Calculated properties

CCSD(T)//ωB97X-D3(BJ) gives the gas-phase electron-impact dissociative ionization SiCl<sub>3</sub>(NSi<sub>2</sub>H<sub>6</sub>) + e⁻ → Cl⁺ + SiCl<sub>2</sub>(NSi<sub>2</sub>H<sub>6</sub>) + 2e⁻ (remark: not checked against measurements) a reaction threshold energy from thermochemistry at 0 K of 17.68 eV.